Zr substituting for Ti in amorphous Ti35Al15N50, mean of the per-site values; RPBE on r2SCAN geometries (remark: not checked against measurements; a learned potential made the glass; some hops don't start from their lowest state; sites were chosen for an easy hop of the host's atom); barrier to hop into a neighbouring Ti vacancy: 0.51 eV
In on Ti's site in amorphous TiB2, mean over sites; DFT (r2SCAN) (remark: not checked against measurements; a learned potential made the glass; sites were chosen for an easy hop of the host's atom); barrier to hop into a neighbouring Ti vacancy: 0.88 eV
Nb substituting for Ti in amorphous Ti38B25N37, mean of the per-site values; DFT (r2SCAN) (remark: not checked against measurements; a learned potential made the glass; the electronic state varies in some hops; sites were chosen for an easy hop of the host's atom); barrier to hop into a neighbouring Ti vacancy: 1.57 eV; activation energy of the vacancy hop relative to Ti's own (barrier difference less binding): 0.38 eV